Simulation summary

r²SCAN predicts that CoAu (space group P4/mmm) (remark: doubtful: it includes the strain energy of another functional's geometry) has an enthalpy of formation of 0.22 eV per atom.